DFT results

According to LAK on r2SCAN geometries, a Ga atom (bonded to 4 O; 3.70 Å from the defect) at interstitial H (charge +1; as a hydroxyl; nearest metals Ga at 2.4 Å, Zn at 2.7 Å, Ga at 2.8 Å, Zn at 2.8 Å and Ga at 3.4 Å) in amorphous Ga-Zn-O with Ga:Zn = 1:1 (remark: such values missed their lab check; a learned potential made the glass; the sign means little, as η is near 1) has a ⁷¹Ga C_Q of -12.2 MHz.

According to LAK on r2SCAN geometries, a Ga atom (bonded to 4 O at 1.83 to 1.88 Å) in amorphous Ga-Zn oxide (Ga:Zn = 2:1) (defect-free, quenched sample 6) (remark: such values missed their lab check; a learned potential made the glass) has a ⁷¹Ga C_Q of -21.2 MHz.

According to HSE06 on r2SCAN geometries, a Ga atom (bonded to 5 O; 3.18 Å from the defect) at an O vacancy with one H 3.9 Å away (charge -1; as H on metal; the missing O was bonded to 1 Ga and 3 Zn; the metals nearest to the vacant site are Ga at 1.6 Å, Zn at 1.6 Å, Ga at 2.0 Å, Ga at 3.2 Å and Ga at 3.3 Å) in amorphous phase of In-Ga-Zn-O with 1:3:2 cation stoichiometry (remark: such values missed their lab check; a learned potential made the glass; it may ionize in a larger cell; metals trap two of the electrons, and in HSE06 such forms are almost never as stable as charge +1) has a ⁷¹Ga C_Q of 18.0 MHz.

At the HSE06 on r2SCAN geometries level, a Ga atom (bonded to 4 O; 3.13 Å from the defect) at an O vacancy (charge +2; the missing O was bonded to 2 In and 1 Ga; nearest metals In at 2.0 Å, Ga at 2.1 Å, In at 2.7 Å, Zn at 3.1 Å and Ga at 3.1 Å) in amorphous phase of In-Ga-Zn-O with 4:1:1 cation stoichiometry (remark: such values missed their lab check; a learned potential made the glass) shows a ⁷¹Ga C_Q of 12.7 MHz.

According to LAK on r2SCAN geometries, a Ga atom (bonded to 4 O; 3.78 Å from the defect) at interstitial H (charge +1; as a hydroxyl; nearest metals Zn at 2.4 Å, Zn at 2.5 Å, Zn at 2.7 Å, Zn at 2.8 Å and Ga at 3.1 Å) in amorphous In-Ga-Zn oxide (In:Ga:Zn = 3:1:2) (remark: such values missed their lab check; a learned potential made the glass; the sign means little, as η is near 1) has a ⁷¹Ga C_Q of -12.7 MHz.

According to HSE06 on r2SCAN geometries, a Ga atom (with a share of the trapped electrons; neighbours O at 1.86, 1.86 and 1.95 Å; nearest metal In at 2.59 Å; 3.9 Å from the defect) at interstitial H (charge -1; as a hydroxyl; nearest metals Ga at 2.5 Å, Zn at 2.5 Å, Ga at 2.5 Å, Ga at 2.5 Å and Ga at 2.7 Å) in amorphous In-Ga-Zn oxide (In:Ga:Zn = 1:4:1) (remark: such values missed their lab check; a learned potential made the glass; metals trap two of the electrons, and in HSE06 such forms are almost never as stable as charge +1; includes a lasting rearrangement of the glass; the sign means little, as η is near 1) has a ⁷¹Ga C_Q of 26.0 MHz and an asymmetry parameter η of the electric field gradient tensor of 0.89.

At the LAK on r2SCAN geometries level, a Ga atom (bonded to 4 O; 3.85 Å from the defect) at an O vacancy holding two H (charge 0; as two H on metals; the missing O was bonded to 3 Ga; nearest metals Ga at 2.0 Å, Ga at 2.1 Å, Ga at 2.5 Å, Ga at 3.4 Å and In at 3.5 Å) in amorphous In-Ga oxide (In:Ga = 1:5) (remark: such values missed their lab check; a learned potential made the glass; the sign means little, as η is near 1) shows a ⁷¹Ga C_Q of -13.7 MHz.

According to LAK on r2SCAN geometries, a Ga atom (bonded to 5 O; 3.32 Å from the defect) at an O vacancy (charge 0; the missing O was bonded to 2 In and 1 Ga; nearest metals Ga at 1.5 Å, In at 1.9 Å, In at 2.4 Å, In at 3.2 Å and Ga at 3.3 Å) in amorphous In-Ga oxide (In:Ga = 2:1) (remark: such values missed their lab check; a learned potential made the glass) has a ⁷¹Ga C_Q of 6.4 MHz.

At the LAK on r2SCAN geometries level, a Ga atom (neighbours O at 1.83, 1.92, 1.94 and 1.99 Å; H at 1.70 Å; nearest metal Ga at 2.97 Å; 1.7 Å from the defect) at an O vacancy holding two H (charge 0; as two H on metals; the missing O was bonded to 2 In, 1 Ga and 1 Zn; nearest metals Zn at 2.1 Å, In at 2.2 Å, Ga at 2.3 Å, In at 2.4 Å and In at 3.3 Å) in amorphous phase of In-Ga-Zn-O with 1:2:1 cation stoichiometry (remark: such values missed their lab check; a learned potential made the glass) shows a ⁷¹Ga C_Q of -21.9 MHz and an asymmetry parameter η of the electric field gradient tensor of 0.69.

At the r2SCAN with semicore states level, a Ga atom (bonded to 4 O at 1.81 to 1.87 Å) (the 2nd highest in coupling of 3 such) in amorphous Ga-Zn-O with Ga:Zn = 1:5 (non-defective cell, melt-quench realization 6) (remark: such values missed their lab check; a learned potential made the glass) shows a ⁷¹Ga C_Q of 14.1 MHz.

At the r2SCAN with semicore states level, a Ga atom (bonded to 4 O at 1.82 to 1.89 Å) in Ga₂O₃ with an amorphous structure (non-defective cell, melt-quench realization 7) (remark: such values missed their lab check; a learned potential made the glass) shows a ⁷¹Ga C_Q of -11.9 MHz.

According to DFT (r2SCAN), a Ga atom (bonded to 5 O; 3.39 Å from the defect) at an O vacancy with one H 2.1 Å away (charge -1; as H on metal; the missing O was bonded to 3 Ga; the metals nearest to the vacant site are Ga at 1.5 Å, Ga at 1.6 Å, Ga at 2.1 Å, Ga at 3.2 Å and Zn at 3.3 Å) in amorphous Ga-Zn-O with Ga:Zn = 5:1 (remark: such values missed their lab check; a learned potential made the glass; metals trap two of the electrons) has a ⁷¹Ga C_Q of 26.4 MHz and an asymmetry parameter η of the electric field gradient tensor of 0.27.

According to LAK on r2SCAN geometries, a Ga atom (bonded to 4 O; 3.85 Å from the defect) at an O vacancy holding one H (charge +1; as H on metal; the missing O was bonded to 3 In; nearest metals In at 1.9 Å, In at 2.1 Å, In at 2.3 Å, In at 3.1 Å and Ga at 3.3 Å) in amorphous In-Ga-Zn oxide (In:Ga:Zn = 2:1:1) (remark: such values missed their lab check; a learned potential made the glass) has a ⁷¹Ga C_Q of 11.8 MHz.

According to DFT (r2SCAN), a Ga atom (bonded to 5 O; 2.06 Å from the defect) at an O vacancy (charge +2; the missing O was bonded to 1 In and 2 Ga; nearest metals Ga at 2.1 Å, In at 2.3 Å, Ga at 2.4 Å, Ga at 3.0 Å and In at 3.5 Å) in amorphous In-Ga oxide (In:Ga = 1:1) (remark: such values missed their lab check; a learned potential made the glass) has a ⁷¹Ga C_Q of 12.3 MHz and an asymmetry parameter η of the electric field gradient tensor of 0.28.

At the HSE06 on r2SCAN geometries level, a Ga atom (bonded to 4 O; to 5 O without the defect; 2.34 Å from the defect) at an O vacancy holding one H (charge +1; as H on metal; the missing O was bonded to 1 In, 1 Ga and 2 Zn; nearest metals Zn at 1.8 Å, Zn at 1.9 Å, In at 2.2 Å, Ga at 2.3 Å and Zn at 3.4 Å) in amorphous In-Ga-Zn oxide (In:Ga:Zn = 2:1:3) (remark: such values missed their lab check; a learned potential made the glass) shows a ⁷¹Ga C_Q of -19.6 MHz.

At the r2SCAN with semicore states level, a Ga atom (bonded to 4 O at 1.80 to 1.89 Å) (the 3rd highest in coupling of 3 such) in amorphous phase of In-Ga-Zn-O with 2:1:2 cation stoichiometry (non-defective cell, melt-quench realization 6) (remark: such values missed their lab check; a learned potential made the glass) shows a ⁷¹Ga C_Q of 11.6 MHz.

According to HSE06 on r2SCAN geometries, a Ga atom (bonded to 4 O; 2.74 Å from the defect) at an O vacancy with one H 3.4 Å away (charge -1; as H on metal; the missing O was bonded to 1 Ga and 2 Zn; the metals nearest to the vacant site are Zn at 1.6 Å, Zn at 1.7 Å, Zn at 2.1 Å, Zn at 2.2 Å and Zn at 3.3 Å) in amorphous In-Ga-Zn oxide (In:Ga:Zn = 1:1:4) (remark: such values missed their lab check; a learned potential made the glass; it may ionize in a larger cell; metals trap two of the electrons, and in HSE06 such forms are almost never as stable as charge +1; includes a lasting rearrangement of the glass) has a ⁷¹Ga C_Q of 9.1 MHz.

According to LAK on r2SCAN geometries, a Ga atom (bonded to 4 O; 3.62 Å from the defect) at an O vacancy holding two H (charge 0; as two H on metals; the missing O was bonded to 1 Ga and 3 Zn; nearest metals Ga at 1.8 Å, Zn at 2.1 Å, Zn at 2.2 Å, Zn at 3.1 Å and Zn at 3.2 Å) in amorphous Ga-Zn-O with Ga:Zn = 1:2 (remark: such values missed their lab check; a learned potential made the glass; includes a lasting rearrangement of the glass) has a ⁷¹Ga C_Q of 11.2 MHz.

At the LAK on r2SCAN geometries level, a Ga atom (bonded to 4 O; 2.84 Å from the defect) at an O vacancy (charge +2; the missing O was bonded to 1 In and 2 Ga; nearest metals Ga at 2.1 Å, Ga at 2.4 Å, Ga at 2.8 Å, In at 3.2 Å and Ga at 3.4 Å) in amorphous In-Ga oxide (In:Ga = 1:2) (remark: such values missed their lab check; a learned potential made the glass; includes a lasting rearrangement of the glass) shows a ⁷¹Ga C_Q of 14.5 MHz.

According to r2SCAN with semicore states, a Ga atom (bonded to 4 O at 1.83 to 1.86 Å) (the higher in coupling of 2 such) in amorphous phase of In-Ga-Zn-O with 2:3:1 cation stoichiometry (non-defective cell, melt-quench realization 5) (remark: such values missed their lab check; a learned potential made the glass) has a ⁷¹Ga C_Q of -10.2 MHz.

At the LAK on r2SCAN geometries level, a Ga atom (with a share of the trapped electrons; neighbours O at 1.86, 1.93 and 2.14 Å; nearest metal Zn at 2.33 Å; 1.82 Å from the defect) at an O vacancy holding one H (charge -1; as H on metal; the missing O was bonded to 1 In, 1 Ga and 2 Zn; nearest metals Ga at 1.8 Å, Zn at 1.8 Å, In at 2.4 Å, Zn at 2.4 Å and Ga at 2.6 Å) in amorphous phase of In-Ga-Zn-O with 3:2:1 cation stoichiometry (remark: such values missed their lab check; a learned potential made the glass; it may ionize in a larger cell; metals trap two of the electrons, and in HSE06 such forms are almost never as stable as charge +1; the sign means little, as η is near 1) shows a ⁷¹Ga C_Q of 36.1 MHz and an asymmetry parameter η of the electric field gradient tensor of 0.90.

According to r2SCAN with semicore states, a Ga atom (bonded to 4 O at 1.82 to 1.96 Å) in amorphous phase of In-Ga-Zn-O with 1:3:6 cation stoichiometry (non-defective cell, melt-quench realization 6) (remark: such values missed their lab check; a learned potential made the glass) has a ⁷¹Ga C_Q of 20.3 MHz.